DFT results

## Si dangling bond (backed by two Si and one O) with Al in place of the Si near the interface of HfO2/SiO2 on Si(001), at a depth of 0.5 Å in Si, measured from interface 4 between its lower (001) face and SiO2
r2SCAN results
remark: one site in one model; one charge is only metastable; the same calculation in HSE06 missed its lab check
(0/-1) charge transition level above the Si VBM: 1.23 eV

## vacant N site with O introduced at the defect near the boundary between Si3N4 and (001)-oriented Si, 2.1 Å into the a-Si3N4 from interface 1
HSE06 results
remark: one site in one model; one charge is only metastable; includes a wider rearrangement of the stack; the defect moves or rebonds away from this site; this method missed its lab check
(0/-1) charge transition level above the Si VBM: -0.54 eV

## interstitial nitrogen near the Si(001)/SiO2 interface (model 2), 1.3 Å into the Si from interface 1, bonded to 3 Si at charge +1, bonded to 3 Si at charge -1
r2SCAN results
remark: one site in one model; includes a wider rearrangement of the stack; the defect moves or rebonds away from this site; the same calculation in HSE06 missed its lab check
(+1/-1) charge transition level above the Si VBM: 0.55 eV

## P replacing one Si atom near the interface of the HfO2/Si(001) stack after H addition, 0.4 Å deep in Si, interface 1, top HfO2/Si(001) interface
HSE06 results
remark: one site in one model; the passivant doesn't stay bonded at the defect; includes a wider rearrangement of the stack; this method missed its lab check
(+2/0) charge transition level above the Si VBM: 0.39 eV

## O vacancy near the interface of a Hf0.5Zr0.5O2 and SiO2 bilayer on Si(001), Hf0.5Zr0.5O2 outermost, 1.1 Å into the amorphous Hf0.5Zr0.5O2 from interface 2, the first interface of SiO2 with Hf0.5Zr0.5O2, at a site bonded to 1 Hf + 2 Zr
r2SCAN results
remark: one site in one model; not converged with the cell's size; a lower structure may be missing; the same calculation in HSE06 missed its lab check
(+2/0) charge transition level above the Si VBM: 0.63 eV

## vacant O site with F introduced at the defect near the boundary between Si4O5N2 and (001)-oriented Si, 4.7 Å into the a-Si4O5N2 from interface 1
HISS results
remark: one site in one model; one charge is only metastable; its depth differs with its charge; the same calculation in HSE06 missed its lab check
(0/-1) charge transition level above the Si VBM: 1.87 eV

## P on Si's site with added H near the interface of Al2O3 on Si(001), 3.2 Å into the Si from interface 1, the upper (001) face of Si against Al2O3
HSE06 results
remark: one site in one model; a metastable level; the passivant doesn't stay bonded at the defect; this method missed its lab check
(+2/+1) charge transition level above the Si VBM: 0.16 eV
(+1/0) charge transition level above the Si VBM: 0.02 eV

## O vacancy near the interface of a ZrO2 and SiO2 bilayer on Si(001), ZrO2 outermost, second SiO2/ZrO2 interface (3), 0.8 Å into the amorphous SiO2, mixed site with 1 Si and 2 Zr bonds
TASK results
remark: one site in one model; one charge is only metastable; a nearby site is lower; a lower state of another sort isn't counted; the same calculation in HSE06 missed its lab check
(0/-1) charge transition level above the Si VBM: 1.05 eV